First-principles data

[PBEsol+SOC] Co3Si (Pm-3m), without spin polarization: electronic DOS in a window of about ±0.4 eV centered on the Fermi energy = 1.555 states/eV per atom, energy difference ΔE relative to the calculation started from ferromagnetic (FM) order = 4.40 meV per Co atom
[PBEsol] Ir4SiGe (Pmn2_1): formation energy from the elements = -0.31 eV atom⁻¹
[PBEsol] CZGS (Ama2): electronic DOS in a window of about ±0.4 eV centered on the Fermi energy = 0.309 states/eV per atom
[HSE06] magnesium silicon nitride (Cm) (remark: doubtful): electron band mass = 0.48 m_e
[rVV10] CClN (P4/nmm): C11 = 8.67 GPa, C12 = 10.70 GPa, C13 = 3.34 GPa, C33 = 65.57 GPa, C44 = 4.28 GPa
[B1WC] BaVO3 (P21/m), on the lattice of SrVO3: largest on-site spin moment = 0.966 μ_B
[RS-DDH] C23H12F3NO6S4 (P-1): calculated min. direct gap = 2.673 eV
[HSE06] SrCu2S2 (P-3m1): calculated Eg = 2.15 eV
[HSE06] Pt5InGe (P4/mmm): calculated Eg = 0.00 eV
[r²SCAN+rVV10] Ni2S (Cmcm): electronic DOS in a window of about ±0.2 eV centered on the Fermi energy = 0.913 states/eV per atom
[PBEsol] CrTaF6 (P4/mmm), ordered, space group P4/mmm, 33% unlike pairs (remark: doubtful): net spin moment = 0.30 μB/atom
[PBEsol+SOC] trigonal Se (P3221): calculated Eg = 0.26 eV; vs experiment: band gap 1.84 eV (gray, helical chains)
[r²SCAN] MnCoFe2Ni2 (P2/m), fixed MnCoPt2Ni2 cell: net spin moment = 2.18 μB/atom
[HSE06] Rh4CoSi2 (R-3m), moments aligned in the same direction: calculated Eg = 0.00 eV
[r²SCAN+D3(BJ)] WMo3Se8 (P-6m2): hole effective mass (harmonic mean over directions) = 0.945 m_e
[HSE06] Co4Ni4N (I4/mmm): electronic DOS in a window of about ±0.2 eV centered on the Fermi energy = 0.367 states/eV per atom, spin polarization around the Fermi energy = -38.47 %, largest on-site spin moment = 2.133 μ_B